First-principles data

Task: estimate the r2SCAN meta-GGA result for IrSi [No. 62] (MnP prototype, b < a < c setting, [010] tensile loading, other stresses relaxed to zero) (remark: not checked against measurements; approximate; only a few wavevectors were tested).
Answer: true stress at the first instability (an elastic one) 12.4 GPa and engineering tensile strain at the first instability 15.3 %